First-principles data

In$_{8}$SbPAs$_{6}$ (Cm) / DFT-r2SCAN / formation energy referenced to the Cm phases of In$_{4}$PAs$_{3}$ and In$_{4}$SbAs$_{3}$: 5.201 meV atom⁻¹